First-principles data

The reaction [C4H9S]* + HfI4 → I* + [C4H9S]HfI3 at a full inhibitor layer of butanethiol (bound by BuSH → C4H9S* + ½ H2; 6.1 per nm²) on W (110), bare (surface cell area 1.48 nm²) was studied in optB88-vdW//r2SCAN+rVV10 (remark: not checked against measurements; an inhibitor lifts off the surface, over an unknown barrier; from a constrained structure, not a true saddle), where its energy of the transition state with respect to the separated reactants equals 3.40 eV and its activation energy from the adsorbed state equals 3.98 eV.
The reaction O-H* + GaCl3 → O-GaCl2* + HCl at a full inhibitor layer of (dimethylamino)trimethylsilane (bound by SiMe3(NMe2) + H* → SiC3H9* + C2H7N; 2.5 per nm²) on amorphous HfO2 with 6.7 OH/nm² (surface cell area 1.19 nm²) was studied in ωB97M-V//r2SCAN+rVV10 (remark: not checked against measurements; from a constrained structure, not a true saddle; one patch of a glass that a learned potential made; the top may be a constrained point on the way into the layer), where its energy of the transition state with respect to the separated reactants equals -0.50 eV and its transition-state destabilization by the inhibitor (positive if raised), inhibited minus uninhibited surface at their respective best sites equals 0.65 eV.
The reaction O-H* + MoO2Cl2 → O-MoO2Cl* + HCl at a full inhibitor layer of benzoic acid (bound by PhCOOH + OH* → C7H5O2* + H2O; 3.4 per nm²), less one molecule per cell, on amorphous SiO2 with 4.1 OH/nm² (surface cell area 1.45 nm²) was studied in optB88-vdW//r2SCAN+rVV10 (remark: not checked against measurements; one patch of a glass that a learned potential made; the slab has a lower form), where its energy of the transition state with respect to the separated reactants equals 0.04 eV, its activation energy from the adsorbed state equals 1.10 eV, its reaction energy from the separated reactants to the adsorbed products equals -0.14 eV and its ΔE, separated reactants → separated products equals -0.01 eV.
The reaction LaCp3 → La(C5H5)2* + C5H5* (LaCp3 = tris(cyclopentadienyl)lanthanum) at a full inhibitor layer of butanethiol (bound by BuSH → C4H9S* + ½ H2; 5.6 per nm²), less one molecule per cell, on clean (100) surface of TiN (surface cell area 1.78 nm²) was studied in rev-vdW-DF2//r2SCAN+rVV10 (remark: not checked against measurements; from a constrained structure, not a true saddle; the reference layer relaxed to a lower form), where its energy of the transition state with respect to the separated reactants equals 5.22 eV, its activation energy from the adsorbed state equals 5.96 eV and its transition-state destabilization by the inhibitor (positive if raised), inhibited minus uninhibited surface at their respective best sites equals 5.75 eV.
The reaction Ru(tmm)(CO)3 → Ru(tmm)(CO)2* + CO (Ru(tmm)(CO)3 = tricarbonyl(trimethylenemethane)ruthenium) on bare amorphous Al2O3 (1.11 nm² cell) was studied in rev-vdW-DF2//r2SCAN+rVV10 (remark: r2SCAN+rVV10 missed its lab check on barriers; one patch of a glass that a learned potential made), where its energy of the transition state with respect to the separated reactants equals 0.20 eV.
The reaction [C8H17O3P]H* + Hf(NMe2)4 → [C8H17O3P]Hf(NMe2)3* + HNMe2 (Hf(NMe2)4 = tetrakis(dimethylamido)hafnium) at a full inhibitor layer of octylphosphonic acid (bound by OctPO3H2 → PC8H18O3* + ½ H2; 5.4 per nm²), less one molecule per cell, on Cu (111), bare (surface cell area 1.48 nm²) was studied in rev-vdW-DF2//r2SCAN+rVV10 (remark: not checked against measurements; from a constrained structure, not a true saddle; the reference layer relaxed to a lower form), where its energy of the transition state with respect to the separated reactants equals 4.21 eV and its activation energy from the adsorbed state equals 4.64 eV.
Within rev-vdW-DF2//r2SCAN+rVV10, the reaction O-[C5H13O2Si]* + HfCl4 → O-HfCl3* + [C5H13O2Si]Cl at a full inhibitor layer of trimethoxy(propyl)silane (bound by Si(nPr)(OMe)3 + H* → SiC5H13O2* + CH4O; 2.0 per nm²) on OH-terminated a-WO3 (4.1 OH/nm²) as a model for tungsten native oxide (surface cell area 1.46 nm²) (remark: not checked against measurements; from a constrained structure, not a true saddle; one patch of a glass that a learned potential made) is found to have an energy of the transition state with respect to the separated reactants of 1.67 eV and an activation energy from the adsorbed state of 2.40 eV.
The reaction [C4H9S]* + HfCl4 → Cl* + [C4H9S]HfCl3 at a full inhibitor layer of butanethiol (bound by BuSH → C4H9S* + ½ H2; 5.7 per nm²) on Ru(0001), with a quarter layer of O in hcp hollows (2×2) (1.76 nm² cell) was studied in rev-vdW-DF2//r2SCAN+rVV10 (remark: not checked against measurements; from a constrained structure, not a true saddle; the top may be a constrained point on the way into the layer), where its energy of the transition state with respect to the separated reactants equals 2.35 eV.